Calculated properties

compound & symmetry & theory & result \\
\hline
ordered Cd0.2Zn0.8O & I-4m2, no. 119 & r2SCAN shifted to the HSE06 gap & refractive index at 589 nm (across c) 2.33; refractive index at 589 nm (along c) 2.41 \\
barium iridium selenide BaIr4Se8 & C2/m, no. 12 & r2SCAN shifted to the HSE06 gap & refractive index at 589 nm (at 9° from c) 4.17; refractive index at 589 nm (along b) 4.45; refractive index at 589 nm (nearly perpendicular to the bc plane) 4.73 \\
Ag2Zr(PO4)2 & P-3, no. 147 & r2SCAN shifted to the HSE06 gap & refractive index at 589 nm (across c) 1.77; refractive index at 589 nm (along c) 1.78 \\
PaCl4F & I4/m, no. 87 & r2SCAN+rVV10 shifted to the HSE06 gap & refractive index at 589 nm (across c) 1.96; refractive index at 589 nm (along c) 1.63 \\
V3BO6 & Pnma, no. 62 & r2SCAN+U shifted to the HSE06 gap & refractive index at 589 nm (along a) 2.37; refractive index at 589 nm (along b) 2.59; refractive index at 589 nm (along c) 2.27 \\
wurtzite MgTe & - & r2SCAN+rVV10 shifted to the HSE06 gap & refractive index at 589 nm (across c) 2.40; refractive index at 589 nm (along c) 2.43 \\
LuMg2MnH8 & P-3m1 & r2SCAN shifted to the HSE06 gap & refractive index at 589 nm (across c) 2.45; refractive index at 589 nm (along c) 2.58 \\
C4H8ClNO2S & P21/c, no. 14 & r2SCAN+rVV10 shifted to the HSE06 gap & refractive index at 589 nm (along b) 1.69; refractive index at 589 nm (at 44° from a) 1.71; refractive index at 589 nm (at 45° from c) 1.94 \\
C16H12BClN2 & P21, no. 4 & r2SCAN+rVV10 shifted to the HSE06 gap & refractive index at 589 nm (at 30° from a) 1.86; refractive index at 589 nm (along b) 2.05; refractive index at 589 nm (at 23° from c) 2.25 \\
Na2HoErS4 & P2/m & r2SCAN shifted to the HSE06 gap & refractive index at 589 nm (perpendicular to the ab plane) 2.22; refractive index at 589 nm (along a) 2.36; refractive index at 589 nm (along b) 2.36 \\
ordered Mg0.75Zn0.25O & R-3m, no. 166 & r2SCAN shifted to the HSE06 gap & refractive index at 589 nm (across c) 1.78; refractive index at 589 nm (along c) 1.79 \\
Mg3Fe3(PO4)4 & P1 & r2SCAN+U shifted to the HSE06 gap & refractive index at 589 nm (at 26° from b) 1.62; refractive index at 589 nm (at 26° from c) 1.64; refractive index at 589 nm (at 37° from a) 1.65 \\